SrAuIn (Pnma, #62), neutral vacancy on the indium sublattice, In-rich chemical potentials by r²SCAN => E_f 1.45 eV
Pr2Ru2O7 (Fd-3m), neutral Pr vacancy, Pr-rich by r²SCAN => E_f 7.64 eV
MoNiP8 (P-31c, #163), neutral vacancy on the phosphorus sublattice, Wyckoff position 12i (0.05, 0.32, 0.65), P-rich limit by r²SCAN => E_f 1.39 eV
orthorhombic MnCoGe, neutral vacancy on the germanium sublattice, Ge-rich chemical potentials by r²SCAN => E_f 2.23 eV
beta-V2O5, neutral vacancy on the oxygen sublattice, lattice site 2e, (x, y, z) = (0.68, 0.25, 0.0), at the O-rich chemical potential by r²SCAN+rVV10 => E_f 2.60 eV
calcium-ferrite-type CaGa2O4 (Pnma, #62), neutral vacancy on the calcium sublattice, Ca-rich chemical potentials by r²SCAN => E_f 8.33 eV
Au2TiAl (Fm-3m, #225), neutral vacancy on the gold sublattice, Au-rich chemical potentials by r²SCAN => E_f -0.22 eV
La2Nd2H (P4/mmm), neutral H vacancy, H-rich by r²SCAN+rVV10 => E_f 1.23 eV
ordered In0.5Al0.5N (Pmc21, #26), neutral vacancy on the aluminum sublattice, Al-rich chemical potentials by r²SCAN => E_f 9.48 eV
PdP3 (Im-3, #204), neutral vacancy on the phosphorus sublattice, P-rich chemical potentials by r²SCAN => E_f 1.45 eV
LaCo4Zn (P-6m2, #187), neutral vacancy on the zinc sublattice, Zn-rich chemical potentials by r²SCAN (remark: Another defect let the crystal relax to a form that is 8 meV per atom lower, so the crystal may be unstable, though in a metal so small a gain may come from the sampling of k-points) => E_f 0.63 eV
UCrB4 (Pbam, #55), neutral vacancy on the uranium sublattice, U-rich chemical potentials by r²SCAN => E_f 4.33 eV
LaP5O14 (P21/c, #14), neutral vacancy on the lanthanum sublattice, La-rich chemical potentials by r²SCAN => E_f 19.32 eV
Cu3GeO2(PO4)2 (P21/m, #11), neutral vacancy on the germanium sublattice, Ge-rich chemical potentials by r²SCAN => E_f 8.25 eV
Zr3Al4C6 (R-3m, #166), neutral vacancy on the aluminum sublattice, Wyckoff position 6c at (0, 0, 0.23), Al-rich limit by r²SCAN => E_f 2.98 eV
Ca11Al14O32 (C2, #5), neutral vacancy on the aluminum sublattice, Wyckoff position 4c at (0.23, 0.88, 0.21), Al-rich limit by r²SCAN => E_f 11.37 eV
Ca2SnO4 (Pbam, #55), neutral vacancy on the tin sublattice, Sn-rich chemical potentials by r²SCAN => E_f 10.87 eV
Cu(NO3)2 (Pmn21, #31), neutral vacancy on the nitrogen sublattice, lattice site 2a (0 0.78 0.47), μ_N at the N-rich limit by r²SCAN => E_f 2.25 eV
SrFe2As2 (I4/mmm, #139), neutral vacancy on the arsenic sublattice, As-rich chemical potentials by r²SCAN => E_f 3.33 eV
Y5Pd2In4 (Pbam), neutral Y vacancy, site 2a at 0 0 0, Y-rich by r²SCAN => E_f 1.79 eV
Pt5InSi (P4/mmm), neutral In vacancy, In-rich by r²SCAN (remark: ends as Pt on In's site beside a vacancy of Pt) => E_f 2.72 eV
HfCuSi2 (P4/nmm, #129), neutral vacancy on the copper sublattice, Cu-rich chemical potentials by r²SCAN => E_f 1.37 eV
Ca5Ge4 (C2/m, #12), neutral vacancy on the calcium sublattice, lattice site 2a (0 0 0), μ_Ca at the Ca-rich limit by r²SCAN => E_f 0.96 eV
BaIr2O6 (P-31m), neutral Ba vacancy, Ba-rich by r²SCAN => E_f 8.29 eV
ordered Ga0.875Al0.125As (F-43m, #216), neutral vacancy on the aluminum sublattice, Al-rich chemical potentials by r²SCAN => E_f 4.16 eV
olivine-type Ca2GeO4, neutral vacancy on the oxygen sublattice, Wyckoff position 4c at (0.41, 0.25, 0.26), O-rich limit by r²SCAN => E_f 4.38 eV
Y4Fe3B6 (C2/m, #12), neutral vacancy on the boron sublattice, Wyck. 4h, x/a = 0, y/b = 0.17, z/c = 0.5, B-rich chemical potentials by r²SCAN => E_f 2.88 eV
Sr4Nb2O9 (P63/m, #176), neutral vacancy on the oxygen sublattice, Wyck. 6h, x/a = 0.45, y/b = 0.04, z/c = 0.25, O-rich chemical potentials by r²SCAN => E_f 5.79 eV
mullite-type Bi2Fe4O9, neutral vacancy on the oxygen sublattice, oxygen-rich environment, lattice site 2d at (x, y, z) = (0, 0.5, 0.5) by r²SCAN+U => E_f 3.67 eV
ZnSb2O4 (P42/mbc, #135), neutral vacancy on the antimony sublattice, Sb-rich chemical potentials by r²SCAN => E_f 4.86 eV
1T-SiTe2 (P-3m1), neutral Si vacancy, Si-rich by r²SCAN+rVV10 (remark: ends as Te on Si's site beside a vacancy of Te) => E_f 0.87 eV
YCuO3 (Pbcm, #57), neutral vacancy on the oxygen sublattice, Wyckoff position 4c at (0.34, 0.25, 0), O-rich limit by r²SCAN => E_f 1.85 eV